{"compound": "Y6IrZn5", "space_group": "Cmmm", "method": "r2SCAN meta-GGA", "imaginary part of the dielectric constant due to interband transitions at 0.5 eV": 58, "imaginary part of the dielectric constant due to interband transitions at 0.75 eV": 33, "imaginary part of the dielectric constant due to interband transitions at 1 eV": 22, "imaginary part of the dielectric constant due to interband transitions at 1.25 eV": 21, "imaginary part of the dielectric constant due to interband transitions at 1.5 eV": 19, "imaginary part of the dielectric constant due to interband transitions at 2 eV": 15}
{"compound": "SrY2Rh9", "space_group": "R-3m", "method": "r2SCAN meta-GGA", "imaginary part of the dielectric constant due to interband transitions at 3 eV": 15, "imaginary part of the dielectric constant due to interband transitions at 5 eV": 6.0}
{"compound": "ordered Zr0.5Ti0.5Al2", "space_group": "F-43m", "method": "r2SCAN meta-GGA", "imaginary part of the dielectric constant due to interband transitions at 3 eV": 16, "imaginary part of the dielectric constant due to interband transitions at 5 eV": 13}
{"compound": "W5Ge3", "space_group": "I4/mcm", "method": "r2SCAN meta-GGA", "imaginary part of the dielectric constant due to interband transitions at 0.5 eV": 89, "imaginary part of the dielectric constant due to interband transitions at 0.75 eV": 68, "imaginary part of the dielectric constant due to interband transitions at 1 eV": 58, "imaginary part of the dielectric constant due to interband transitions at 1.25 eV": 46, "imaginary part of the dielectric constant due to interband transitions at 1.5 eV": 31, "imaginary part of the dielectric constant due to interband transitions at 2 eV": 22}